DFT results

Ge dangling bond back-bonded to two Ge and one O near the GeO2/Ge(001) interface, 0.8 Å from interface 1 on the Ge side / HSE06 (remark: one site in one model; shallow levels aren't counted) / equilibrium trap charge state with EF at Ev of Ge 0.00 e / q at EF = E_CBM of Ge -1 e